DFT results

At the GGA-PBEsol level, In5AlAs4P2 (space group #1) shows a hole effective mass m_h* harmonically averaged over directions of 0.090 m0 and an enthalpy of mixing ΔH_mix from the R3 end members In5AlAs6 and In5AlP6 of 3.699 meV/atom.
At the r²SCAN level, Ba2MgAsSb (space group #36) shows a hole effective mass m_h* harmonically averaged over directions of 0.374 m0.
At the GGA-PBEsol level, HfZr3Pt4Ga2Bi2 (space group #5) shows a hole effective mass m_h* harmonically averaged over directions of 0.465 m0 and an enthalpy of mixing ΔH_mix from the I-42d end members Zr2Pt2GaBi and Hf2Pt2GaBi of -0.441 meV/atom.
According to LDA, Li2BaSrBi2 (space group #164) has a hole effective mass m_h* harmonically averaged over directions of 0.096 m0.
According to AM05, Na2CdSiS4 (space group #121) has a hole effective mass m_h* harmonically averaged over directions of 1.063 m0.
According to r2SCAN+D3(BJ), SbAsTe3 (space group #62) has a hole effective mass m_h* harmonically averaged over directions of 0.265 m0.
At the r2SCAN+SOC level, WMo4Se10 (space group Cm) shows a hole effective mass m_h* harmonically averaged over directions of 0.867 m0.
At the GGA-PBEsol level, Li3PS3O (space group #8) shows a hole effective mass m_h* harmonically averaged over directions of 1.217 m0, a shear modulus (VRH average) of 16.63 GPa, a polycrystalline Young's modulus (Hill) of 43.08 GPa, a largest normal-mode wavenumber at the simulation cell's Brillouin-zone center of 901.3 cm^-1, a ν (Hill average) of 0.295 and an aggregate compressional wave velocity V_P of 5.302 km/s.
According to GLLB-SC, GaB3N3P (space group #156) has a hole effective mass m_h* harmonically averaged over directions of 0.353 m0.
According to r²SCAN, Sr2P2O7 (strontium diphosphate) (space group #12) (remark: doubtful) has a hole effective mass m_h* harmonically averaged over directions of 2.751 m0.
At the rVV10 level, LaPtI (space group #164) shows a hole effective mass m_h* harmonically averaged over directions of 0.537 m0, a shear modulus (VRH average) of 11.38 GPa, a polycrystalline Young's modulus (Hill) of 30.60 GPa, a single-crystal elastic constant C11 of 56.45 GPa and a single-crystal elastic constant C12 of 29.42 GPa.
At the GGA-PBEsol level, Cs2SeO3 (cesium selenite) (space group #164) (remark: doubtful) shows a hole effective mass m_h* harmonically averaged over directions of 2.552 m0.
According to LDA, Mg2CdZnO4 (space group #8) (remark: doubtful) has a hole effective mass m_h* harmonically averaged over directions of 0.772 m0.
At the r²SCAN level, CdGeO3 (cadmium metagermanate) (space group #167) shows a hole effective mass m_h* harmonically averaged over directions of 1.917 m0.
According to HLE17, CsAuS2 (space group #127) (remark: doubtful) has a hole effective mass m_h* harmonically averaged over directions of 1.700 m0.
According to HISS, RbKPtTe2 (space group #44) has a hole effective mass m_h* harmonically averaged over directions of 0.523 m0, a shear modulus (VRH average) of 10.61 GPa, a polycrystalline Young's modulus (Hill) of 27.89 GPa, a ν (Hill average) of 0.315, an aggregate compressional wave velocity V_P of 2.649 km/s and a polycrystalline transverse sound velocity of 1.376 km/s.
According to GGA-PBEsol, Fr4NaLi3Te4 (space group I-42m) has a hole effective mass m_h* harmonically averaged over directions of 0.741 m0 and an enthalpy of mixing ΔH_mix from the P4/nmm end members FrNaTe and FrLiTe of 8.485 meV/atom.
According to rVV10, a freestanding sheet of Hf2S3Se (space group #6) (1-layer slab) (remark: doubtful: two programs disagree under rVV10) has a hole effective mass m_h* harmonically averaged over directions of 0.227 m0.
According to optB88-vdW, a sheet of InGa2Te2Se (space group Cm) (1 layer) has a hole effective mass m_h* harmonically averaged over directions of 0.461 m0.
At the BLYP level, Cu2GeSSe2 (space group #36) (remark: doubtful: the gap is so narrow that the bands may be inverted) shows a hole effective mass m_h* harmonically averaged over directions of 1.632 m0.
At the HISS level, Zr2Sn3S7Se3 (space group #8) (remark: doubtful) shows a hole effective mass m_h* harmonically averaged over directions of 0.724 m0.
According to optPBE-vdW, Sc2Ge2Te5 (space group #8) has a hole effective mass m_h* harmonically averaged over directions of 0.212 m0.
At the GGA-PBEsol level, K2MgSnS4 (space group #121) shows a hole effective mass m_h* harmonically averaged over directions of 1.004 m0, a shear modulus (VRH average) of 15.50 GPa, a polycrystalline Young's modulus (Hill) of 38.93 GPa, a single-crystal elastic constant C11 of 49.55 GPa, a single-crystal elastic constant C12 of 10.62 GPa and a single-crystal elastic constant C13 of 8.76 GPa.
According to GGA-PBEsol, Zn5SSe3Te (space group #160) has a hole effective mass m_h* harmonically averaged over directions of 0.248 m0, a shear modulus (VRH average) of 28.44 GPa, a polycrystalline Young's modulus (Hill) of 74.17 GPa, a single-crystal elastic constant C11 of 107.6 GPa and a single-crystal elastic constant C12 of 43.11 GPa.
According to r²SCAN, Ga3Al2AsP3Sb (space group C2) (remark: doubtful) has a hole effective mass m_h* harmonically averaged over directions of 0.248 m0.
According to GGA-PBEsol, MgCd3Zn2S6 (space group #8) has a hole effective mass m_h* harmonically averaged over directions of 0.447 m0.
At the AM05 level, Rh2P2SeS (space group #4) (remark: doubtful) shows a hole effective mass m_h* harmonically averaged over directions of 0.380 m0.
At the LDA level, Rb3NbSeSTe2 (space group Cm) shows a hole effective mass m_h* harmonically averaged over directions of 0.848 m0 and an enthalpy of mixing ΔH_mix from the Fmm2 end members Rb3NbSe2Te2 and Rb3NbS2Te2 of -0.969 meV/atom.
According to r²SCAN, a freestanding sheet of Al2Se5 (space group #12) (N = 2 layers) has a hole effective mass m_h* harmonically averaged over directions of 0.833 m0.
At the WC level, TiAuAl (space group #216) (remark: doubtful) shows a hole effective mass m_h* harmonically averaged over directions of 1.816 m0.
According to GGA-PBEsol, RbKMg2BiSb (space group #44) (remark: doubtful) has a hole effective mass m_h* harmonically averaged over directions of 0.454 m0.
According to mBJ, ScIn2CrO6 (space group #146) (remark: doubtful) has a hole effective mass m_h* harmonically averaged over directions of 3.944 m0.